{"formula": "Cd₄S₇Zn₃", "sg": "Imm2", "case": "Se substituting for S (site 1 of 7), 7.14% Se doping", "xc": "HSE06 hybrid DFT", "lattice constant a [Å]": 4.012, "lattice constant b [Å]": 4.019, "lattice constant c [Å]": 40.31, "mean distance from the doped site to its 4 nearest neighbours [Å]": 2.543, "change in volume per atom [%]": 0.999}
{"formula": "Ca₃Ge₂Sr", "sg": "Pmc2₁", "xc": "HSE06 hybrid DFT", "lattice constant a [Å]": 4.903, "lattice constant b [Å]": 9.117, "lattice constant c [Å]": 7.946, "density [g/cm³]": 3.302, "mean distance to the nearest neighbour [Å]": 3.077, "shortest distance between two atoms [Å]": 2.998}
{"formula": "Cr₄FeNb₅", "sg": "P4/mmm", "xc": "r2SCAN meta-GGA", "lattice constant a [Å]": 3.099, "lattice constant c [Å]": 15.42, "density [g/cm³]": 8.164, "mean distance to the nearest neighbour [Å]": 2.676, "shortest distance between two atoms [Å]": 2.665}
{"formula": "Al2O3", "sg": "Pbcn", "case": "Br substituting for O (site 1 of 2), 1 in 24", "xc": "HSE06 hybrid DFT", "lattice constant a [Å]": 7.101, "lattice constant b [Å]": 4.842, "lattice constant c [Å]": 5.189, "mean distance from the doped site to its 4 nearest neighbours [Å]": 2.422, "change in volume per atom [%]": 7.767}
{"formula": "LiO₆Pb₂Sc", "sg": "R3", "case": "In substituting for Pb (site 1 of 2), 12.5% In doping", "xc": "r2SCAN meta-GGA", "lattice constant a [Å]": 5.447, "lattice constant c [Å]": 14.61, "mean distance from the doped site to its 6 nearest neighbours [Å]": 2.184, "change in volume per atom [%]": -0.307}
{"formula": "Ba11CaSi24", "sg": "R-3m", "xc": "r2SCAN meta-GGA", "lattice constant a [Å]": 14.29, "lattice constant c [Å]": 15.17}
{"formula": "Al₃AuHf₃NiPd", "sg": "P3", "xc": "r2SCAN meta-GGA", "lattice constant a [Å]": 6.775, "lattice constant c [Å]": 3.849}
{"formula": "antifluorite dimagnesium germanide", "case": "Rh substituting for Mg, 12.5% Rh doping", "xc": "r2SCAN meta-GGA", "lattice constant a [Å]": 6.275, "mean distance from the doped site to its 4 nearest neighbours [Å]": 2.591, "change in volume per atom [%]": -4.238}
{"formula": "Au₂Ba₈CuRh", "sg": "P2/m", "xc": "r2SCAN meta-GGA", "lattice constant a [Å]": 7.611, "lattice constant b [Å]": 9.515, "lattice constant c [Å]": 7.705}
{"formula": "CuS₇SnY₃", "sg": "P6₃", "case": "Bi substituting for S (site 1 of 3), substituted fraction x = 1/14", "xc": "r2SCAN meta-GGA", "lattice constant a [Å]": 9.827, "lattice constant c [Å]": 6.522, "mean distance from the doped site to its nearest neighbour [Å]": 2.693, "change in volume per atom [%]": 6.151}
{"formula": "KAsS3", "sg": "P21", "xc": "r2SCAN meta-GGA", "lattice constant a [Å]": 4.629, "lattice constant b [Å]": 7.671, "lattice constant c [Å]": 7.745}
{"formula": "Cr₂MgTe₄", "sg": "I4₁/amd", "case": "Zn substituting for Cr, substituted fraction x = 1/8", "xc": "DFT (PBEsol)", "lattice constant a [Å]": 8.106, "lattice constant c [Å]": 11.51, "mean distance from the doped site to its 6 nearest neighbours [Å]": 2.796, "change in volume per atom [%]": 0.290}
{"formula": "GaSnBi", "sg": "I4mm", "xc": "r2SCAN meta-GGA", "lattice constant a [Å]": 3.475, "lattice constant c [Å]": 12.86, "density [g/cm³]": 8.501, "mean distance to the nearest neighbour [Å]": 3.092, "shortest distance between two atoms [Å]": 3.052}
{"formula": "GeRu₆Si₅", "sg": "Pmmm", "case": "Co substituting for Ru (14-fold site), substituted fraction x = 1/12", "xc": "r2SCAN meta-GGA", "lattice constant a [Å]": 2.921, "lattice constant b [Å]": 5.848, "lattice constant c [Å]": 8.756, "mean distance from the doped site to its 14 nearest neighbours [Å]": 2.685, "change in volume per atom [%]": -0.836}
{"formula": "GeRh₂Zn", "sg": "Fm3̄m", "xc": "r2SCAN meta-GGA", "lattice constant a [Å]": 5.996, "density [g/cm³]": 10.60, "mean distance to the nearest neighbour [Å]": 2.596, "shortest distance between two atoms [Å]": 2.596}
{"formula": "AlHf₄Ni", "sg": "I422", "xc": "r2SCAN meta-GGA", "lattice constant a [Å]": 6.714, "lattice constant c [Å]": 5.004}
{"formula": "C₂Hf₂NZr", "sg": "P3m1", "case": "B substituting for C (next to 6 Hf), 25% B doping", "xc": "r2SCAN meta-GGA", "lattice constant a [Å]": 3.284, "lattice constant c [Å]": 8.101, "mean distance from the doped site to its 6 nearest neighbours [Å]": 2.361, "change in volume per atom [%]": 1.765}
{"formula": "Cd₆SSe₅", "sg": "P31m", "xc": "r2SCAN meta-GGA", "lattice constant a [Å]": 7.470, "lattice constant c [Å]": 7.032, "density [g/cm³]": 5.382, "mean distance to the nearest neighbour [Å]": 2.612, "mean distance from Cd to its 4 nearest neighbours [Å]": 2.640}
{"formula": "Co₇Ru₅", "sg": "P3m1", "case": "Ni substituting for Ru (site 4 of 5), 6.67% Ni doping", "xc": "DFT (PBEsol)", "lattice constant a [Å]": 2.587, "lattice constant c [Å]": 24.15, "mean distance from the doped site to its 12 nearest neighbours [Å]": 2.568, "change in volume per atom [%]": -0.853}
{"formula": "Co3Ag2Cu3", "sg": "Cm", "xc": "DFT (PBEsol)", "lattice constant a [Å]": 8.752, "lattice constant b [Å]": 2.603, "lattice constant c [Å]": 8.915}
{"formula": "NaCl-type strontium monoxide", "case": "Ir substituting for Sr, substituted fraction x = 1/27", "xc": "r2SCAN meta-GGA", "lattice constant a [Å]": 5.129, "mean distance from the doped site to its 6 nearest neighbours [Å]": 2.468, "change in volume per atom [%]": -1.800}
{"formula": "Zn2SeTe", "sg": "P3m1", "case": "Sb substituting for Te (site 3 of 4), 1 in 12", "xc": "r2SCAN meta-GGA", "lattice constant a [Å]": 4.150, "lattice constant c [Å]": 27.42, "mean distance from the doped site to its 4 nearest neighbours [Å]": 2.560, "change in volume per atom [%]": -0.240}
{"formula": "Cd₂Pb₅Se₂Te₅", "sg": "Cm", "case": "S substituting for Te (site 4 of 5), substituted fraction x = 1/15", "xc": "r2SCAN meta-GGA", "lattice constant a [Å]": 7.713, "lattice constant b [Å]": 4.443, "lattice constant c [Å]": 25.51, "mean distance from the doped site to its 6 nearest neighbours [Å]": 2.919, "change in volume per atom [%]": -0.650}
{"formula": "CN₄Si₂", "sg": "Pc", "case": "Mg substituting for Si, substituted fraction x = 1/8", "xc": "r2SCAN meta-GGA", "lattice constant a [Å]": 7.066, "lattice constant b [Å]": 5.589, "lattice constant c [Å]": 4.974, "mean distance from the doped site to its 4 nearest neighbours [Å]": 1.992, "change in volume per atom [%]": 3.174}
{"formula": "Sc₂Te", "sg": "I4/mmm", "case": "W substituting for Sc (5-fold site), substituted fraction x = 1/20", "xc": "r2SCAN meta-GGA", "lattice constant a [Å]": 4.144, "lattice constant c [Å]": 15.82, "mean distance from the doped site to its 5 nearest neighbours [Å]": 2.860, "change in volume per atom [%]": -0.046}
{"formula": "Fe₅NiPdPt", "sg": "Pmm2", "xc": "r2SCAN meta-GGA", "lattice constant a [Å]": 3.604, "lattice constant b [Å]": 3.755, "lattice constant c [Å]": 7.573}
{"formula": "GaIn₃N₅Sc", "sg": "R3m", "case": "Sn substituting for In (site 1 of 3), substituted fraction x = 1/9", "xc": "r2SCAN meta-GGA", "lattice constant a [Å]": 3.455, "lattice constant c [Å]": 42.29, "mean distance from the doped site to its 4 nearest neighbours [Å]": 2.084, "change in volume per atom [%]": 0.448}
{"formula": "Ca₉O₂Sn₃", "sg": "P3̄m1", "case": "Sr substituting for Ca (14-fold site), substituted fraction x = 1/18", "xc": "r2SCAN meta-GGA", "lattice constant a [Å]": 6.931, "lattice constant c [Å]": 8.491, "mean distance from the doped site to its 2 nearest neighbours [Å]": 2.547, "change in volume per atom [%]": 1.352}
{"formula": "Ba₂CuO₃", "sg": "Immm", "xc": "r2SCAN meta-GGA", "lattice constant a [Å]": 3.800, "lattice constant b [Å]": 4.118, "lattice constant c [Å]": 13.05}
{"formula": "iron distannide (FeSn₂)", "sg": "I4/mcm", "xc": "r2SCAN meta-GGA", "remark": "not the ground state", "lattice constant a [Å]": 6.623, "lattice constant c [Å]": 5.306, "density [g/cm³]": 8.369, "mean distance to the nearest neighbour [Å]": 2.762, "mean distance from Sn to its 15 nearest neighbours [Å]": 3.215, "experiment": "a = 6.5, c = 5.31 Å (CuAl2 type, X-ray diffraction)"}
{"formula": "PdCu4Sb", "sg": "F-43m", "case": "Pt substituting for Cu, 1 in 16", "xc": "r2SCAN meta-GGA", "lattice constant a [Å]": 6.958, "mean distance from the doped site to its 6 nearest neighbours [Å]": 2.560, "change in volume per atom [%]": 1.915}
{"formula": "hexagonal pentatitanium trisilicide", "case": "Al substituting for Si, substituted fraction x = 1/18", "xc": "r2SCAN meta-GGA", "lattice constant a [Å]": 7.459, "lattice constant c [Å]": 5.119, "mean distance from the doped site to its 11 nearest neighbours [Å]": 2.743, "change in volume per atom [%]": 0.549}